BaCdAsF in P4/nmm by r2SCAN meta-GGA -> cell volume per atom 23 A^3/atom